crystal, symmetry, theory, result
BaMnPuSe₄, "P2₁/m, No. 11", r2SCAN+rVV10, magnitude of e²qQ/h at the Mn site 45.9 MHz; highest Mn NQR frequency 13.6 MHz
CsMgUBr₆, "P3̄1c, No. 163", r2SCAN+U shifted to the HSE06 gap, static refractive index n(0) 1.72; clamped-ion dielectric permittivity ε(∞) 2.94; refractive index at a wavelength of 589 nm 1.76; double refraction at long wavelengths 0.024; double refraction for 589 nm light 0.033; Abbe number 17
Mg₂ZnGa, "P4/mmm, No. 123", r2SCAN meta-GGA, ε1 at 633 nm -25; imaginary relative permittivity (2nk) at 633 nm 6.5
Yb3Cu4Ge4, Immm, r2SCAN meta-GGA, calculated Eg (with SOC) 0.00 eV
La₃RhPd₂In₃, "P6̄2m, No. 189", r2SCAN meta-GGA, bare intraband plasma frequency ħω_p 3.42 eV; lowest principal unscreened plasma frequency 3.18 eV; lowest-energy plasmon 11.99 eV; −Re(ε)/Im(ε) at a wavelength of 633 nm 0.06; solar absorptance αs (opaque) 44 %; T_vis of a 10 nm film 30 %
V4GaGeN2, P-6m2, r2SCAN meta-GGA, intraband plasma frequency 3.89 eV; root-mean-square Fermi velocity 3.73 ×10⁵ m/s; ρ·λ 12.9 ×10⁻¹⁶ Ω m²; min. plasma freq. 2.68 eV; maximum plasma frequency 4.38 eV; best-axis ρλ 9.79 ×10⁻¹⁶ Ω m²
La₃AsTe₂, "P3̄m1, No. 164", r2SCAN+rVV10, total DOS at the Fermi energy calculated with SOC 0.50 per eV per atom
AgRhF4, Cmmm, r2SCAN meta-GGA, "electron DOS mass mde 8.6 mₑ; electron effective density of states (Nc) at 300 K 6.4e+20 cm⁻³; gap to the next-higher conduction band 0.90 eV; effective mass (holes) 2.2 mₑ; m*_DOS,h 7.0 mₑ; effective density of states for holes at T = 300 K 4.6e+20 cm⁻³"